r2SCAN meta-GGA gives Sr2ZnMoO6 (space group P21/c) a shear modulus of 60 GPa and a Young's modulus of 159 GPa.
r2SCAN meta-GGA gives Sr2Ca2Sb2O (space group I4/mmm) a shear modulus of 35 GPa and a Young's modulus of 85 GPa.
r2SCAN+rVV10 predicts that monoclinic Pb3Na2S4 (space group C2/m) has a shear modulus of 15 GPa and a Young's modulus of 37 GPa.
r2SCAN+U gives monoclinic Mn2PO4F (space group C2/c) a shear modulus of 44 GPa and a Young's modulus of 116 GPa.
r2SCAN meta-GGA predicts that rhombohedral GaRu4Mn2Ge (space group R-3m) has a shear modulus of 131 GPa and a Young's modulus of 331 GPa.
r2SCAN meta-GGA predicts that cubic CdRh3B (space group Pm-3m) has a shear modulus of 92 GPa and a Young's modulus of 240 GPa.
r2SCAN+rVV10 gives hexagonal Bi2Ge3O9 (space group P63/m) a shear modulus of 37 GPa and a Young's modulus of 91 GPa.
r2SCAN meta-GGA gives La2CuInSe5 (space group Pnma) a shear modulus of 31 GPa and a Young's modulus of 80 GPa.
r2SCAN+rVV10 gives cubic Al6Cd4O13 (space group I-43m) a shear modulus of 35 GPa and a Young's modulus of 95 GPa.
r2SCAN meta-GGA predicts that orthorhombic Bi3SbO7 (space group Cmcm) has a shear modulus of 64 GPa and a Young's modulus of 167 GPa.
r2SCAN meta-GGA predicts that Tc8Rh (space group I4/mmm) has a shear modulus of 144 GPa and a Young's modulus of 375 GPa.
r2SCAN meta-GGA predicts that cubic GaNiLi2 (space group F-43m) has a shear modulus of 40 GPa and a Young's modulus of 101 GPa.
r2SCAN+rVV10 gives monoclinic ZnAg2SiSeS3 (space group Cm) a shear modulus of 20 GPa and a Young's modulus of 54 GPa.
r2SCAN meta-GGA gives triclinic Li2Rb2SiO4 (space group P-1) a shear modulus of 26 GPa and a Young's modulus of 67 GPa.
r2SCAN+D4 predicts that tetragonal Bi2O2BrCl (space group P4mm) has a shear modulus of 29 GPa and a Young's modulus of 71 GPa.
r2SCAN meta-GGA gives hexagonal Ga2Sr (space group P6/mmm) a shear modulus of 37 GPa and a Young's modulus of 88 GPa.
r2SCAN+U gives triclinic V3Fe2ZnO11 (space group P-1) a shear modulus of 39 GPa and a Young's modulus of 103 GPa.
r2SCAN meta-GGA gives hexagonal NiCo4Ho (space group P-6m2) a shear modulus of 49 GPa and a Young's modulus of 134 GPa.
r2SCAN meta-GGA predicts that hexagonal PtAs (space group P63/mmc) has a shear modulus of 23 GPa and a Young's modulus of 65 GPa.
r2SCAN+rVV10 predicts that rhombohedral Mo2V2O11 (space group R-3m) has a shear modulus of 32 GPa and a Young's modulus of 82 GPa.
r2SCAN meta-GGA gives cubic Nb3HfC4 (space group Pm-3m) a shear modulus of 211 GPa and a Young's modulus of 512 GPa.
r2SCAN meta-GGA gives orthorhombic Au2Sc7Te2 (space group Imm2) a shear modulus of 40 GPa and a Young's modulus of 102 GPa.
r2SCAN meta-GGA gives VFeP (space group Pnma) a shear modulus of 138 GPa and a Young's modulus of 345 GPa.
r2SCAN meta-GGA gives inverse spinel MgGa2O4 (space group Imma) a shear modulus of 101 GPa and a Young's modulus of 259 GPa.